Computed values

According to r2SCAN+U, CdFe2F6 (P42/mnm) has a formation energy of -2.5 eV/atom.